DFT results

compound & system & method & remark & E$_{B}$(Hf 4f7/2) − E$_{B}$(substrate Hf 4f7/2) [eV] \\
\hline
amorphous HfO2 with 6.7 OH per nm² & surface Hf atom (bonded to 6 O, and to As of the adsorbate; 3.3 Å below the adsorbate-free surface's top heavy atom) beside intact adsorbed AsH3, coverage 0.84 per nm² & PBEsol ΔSCF on r²SCAN+rVV10 geometries & its lab check passed, but had no case like this; one small patch, and a learned potential made the glass; less sure for a transition metal in a compound & 0.22 \\